Computed values

| formula | case | functional | remark | optical (vertical) defect level for charge +1 → 0, referenced to the valence band edge of InP [eV] | relaxation energy after the vertical transition from charge +1 to 0 [eV] | mass-weighted atomic displacement on charge capture or emission, ΔQ (+1/0) [amu^½ Å] |
|---|---|---|---|---|---|---|
| an O vacancy near the interface of Al2O3 on In-terminated InP(001) | 0.7 Å into the amorphous Al2O3 from interface 2, the lower cation-terminated (001) face of InP against Al2O3, at a site bonded to 2 Al + 1 In | hybrid DFT (HSE06) | one site in one model; a metastable level; this method missed its lab check; includes rebonding | 0.79 | 0.76 | 4.4 |